Formula; Case; Method; Remark; Result
aqueous-phase silicon–nitrogen bond hydrolysis assisted by NH3 in silicon nitride modeled as the Si(NH2)3-N(SiH3)2 cluster; 3 extra explicit H2O, [etchant] = 1 M, associative pathway; LC-ωPBE-D3(BJ)/SMD//B3LYP-D4; "this method missed its lab check; ωB97M-V's Si-N barriers are far below those from measured etch rates"; "ΔG‡ at 25 °C (maximum rise in G from the reactants or any prior minimum) 68.7 kJ mol⁻¹; log10 k (Eyring, per bond, k in s⁻¹, 25 °C, 1 M etchant) 0.8"
the aqueous oxidation of the In-P bond of In(OH)2(H2O)-PH2 (a cluster model of InP) by Cl2; 3 further explicit waters, etchant at 1 mol/L, multistep oxidation; ωB97M-V/SMD//B3LYP-D4; "this method missed its lab check; rough, as its top isn't a saddle; the metal has fewer neighbors than in many solids, so may react far more easily than its film; the metal may hold too few waters; ωB97M-V's barriers on metals are below measured ones"; "ΔG‡ at 25 °C (maximum rise in G from the reactants or any prior minimum) 7.8 kJ mol⁻¹; log10 k (Eyring, per bond, k in s⁻¹, 25 °C, 1 M etchant) 11.4"
aqueous-phase silicon–oxygen bond cleavage by H3PO4 in hydrogen silsesquioxane modeled as the SiH2(OSiH3)–OSiH3 cluster; plus 3 explicit H2O, etchant conc. 1 M, proceeding associatively on a path other than the lowest found; ωB97M-V/C-PCM//B3LYP-D4; this method missed its lab check; ΔG‡ at 25 °C (maximum rise in G from the reactants or any prior minimum) 82.9 kJ mol⁻¹
aqueous cleavage of the Si-N bond of Si(OH)2-NH in the ring Si(OH)2NH(SiH2NH)3 (a cluster model of silicon nitride) by F⁻; plus 3 explicit H2O, etchant conc. 1 M, proceeding associatively on a path other than the lowest found; ωB97M-V/SMD//B3LYP-D4; "this method missed its lab check; ωB97M-V's Si-N barriers are far below those from measured etch rates"; ΔG‡ at 25 °C (maximum rise in G from the reactants or any prior minimum) 80.4 kJ mol⁻¹
aqueous-phase scission of the silicon–oxygen bond in Si(OH)2F-OSi(OH)3 (a molecular model for SiO2) by HCl; 3 more waters included explicitly, 1 mol dm⁻³ etchant with its components already associated, proceeds associatively, not by the lowest path found; ωB97M-V/SMD//B3LYP-D4; this method missed its lab check; ΔG‡ at 25 °C (maximum rise in G from the reactants or any prior minimum) 88.9 kJ mol⁻¹
Si–O bond cleavage in the low-k organosilicate cluster model Si(CH3)3–OSiH3 by HF2⁻ with NH4⁺ in aqueous solution; explicit solvation by 3 extra waters, 1 molar etchant in preassociated form, direct channel, not via an adduct; PBE0-D3(BJ)/SMD//B3LYP-D4; this method missed its lab check; "ΔG‡ at 25 °C (maximum rise in G from the reactants or any prior minimum) 84.8 kJ mol⁻¹; log10(k_Eyring/s⁻¹) per bond at 25 °C with 1 mol/L pre-associated etchant -2.1"
the aqueous cleavage of the Si-O bond of SiF2-O in the ring SiF2O(SiH2O)4 (a cluster model of SiO2) by OH⁻; 3 further explicit waters, etchant at 1 mol/L, associative path; ωB97M-V/SMD//B3LYP-D4; this method missed its lab check; "ΔG‡ at 25 °C (maximum rise in G from the reactants or any prior minimum) 66.3 kJ mol⁻¹; log10 k (Eyring, per bond, k in s⁻¹, 25 °C, 1 M etchant) 1.2"
the aqueous cleavage of the Si-Cl bond of SiCl(OH)2-Cl by OH⁻; 3 further explicit waters, etchant at 1 mol/L, direct path with no adduct; r2SCAN-D4/SMD//B3LYP-D4; this method missed its lab check; "ΔG‡ at 25 °C (maximum rise in G from the reactants or any prior minimum) 53.1 kJ mol⁻¹; log10 k (Eyring, per bond, k in s⁻¹, 25 °C, 1 M etchant) 3.5"
breaking of the Si-N bond by OH⁻(aq) in SiN_x modeled as the cluster Si(OH)3-NH2; no further explicit waters, etchant at 1 mol/L, associative path; ωB97M-V/SMD//B3LYP-D4; "this method missed its lab check; with so few waters the separated reactants lie too high, so the etchant seems too reactive; ωB97M-V's Si-N barriers are far below those from measured etch rates"; "ΔG‡ at 25 °C (maximum rise in G from the reactants or any prior minimum) 85.1 kJ mol⁻¹; log10 k (Eyring, per bond, k in s⁻¹, 25 °C, 1 M etchant) -2.1; base-10 logarithm of the second-order rate constant per bond in L/(mol·s) from the Eyring equation at 25 °C and infinite dilution 5.6"
aqueous cleavage of the Si-O bond of Si(CH=CH2)(OH)2-OSiH3 (a cluster model of a low-k film or a silane's monolayer) by F⁻; 3 extra explicit H2O, [etchant] = 1 M, associative pathway; ωB97M-V/C-PCM//B3LYP-D4; this method missed its lab check; "ΔG‡ at 25 °C (maximum rise in G from the reactants or any prior minimum) 56.4 kJ mol⁻¹; log10 k (Eyring, per bond, k in s⁻¹, 25 °C, 1 M etchant) 2.9"
the aqueous oxidation of the Ge-H bond of Ge(SiH3)3-H (a cluster model of SiGe) by peracetic acid; 3 further explicit waters, etchant at 1 mol/L, one-step oxidation; LC-ωPBE-D3(BJ)/SMD//B3LYP-D4; "this method missed its lab check; B3LYP-D4 and ωB97M-V disagree, so the saddle may be misplaced; ωB97M-V's barriers for Ge and SiGe are far above those from measured etch rates"; "ΔG‡ at 25 °C (maximum rise in G from the reactants or any prior minimum) 145.0 kJ mol⁻¹; log10 k (Eyring, per bond, k in s⁻¹, 25 °C, 1 M etchant) -12.6"
aqueous-phase scission of the germanium–oxygen bond in Ge(OH)2F-OGe(OH)3 (a molecular model for GeO2) by HF; plus 3 explicit H2O, etchant conc. 1 M, proceeding associatively on a path other than the lowest found; r2SCAN-D4/SMD//B3LYP-D4; this method missed its lab check; ΔG‡ at 25 °C (maximum rise in G from the reactants or any prior minimum) 30.3 kJ mol⁻¹